Computed values

Crystal, Space group, Functional, Elastic-constant Debye temperature TD [K]
Ir3NiPt2, "C2/m, #12", r²SCAN, 370.0
As2BiLa4Te, "P2/m, #10", HSE, 245.1